Simulation summary

Calculations on TiPdGe (P-62m) (+1% [1-100] uniaxial strain) with r2SCAN meta-GGA yield a D(E) averaged from about 0.2 eV below to about 0.2 eV above E<sub>F</sub> of 0.439 states/eV per atom, a total energy per atom referenced to zero strain of 0.655 meV/atom and an axial stress under uniaxial loading (tensile positive) of 1.534 GPa.
Calculations on Hf<sub>3</sub>Sn (Pm-3m) with vdW-DF-C09 yield a volume of 21.2 Å³ per atom.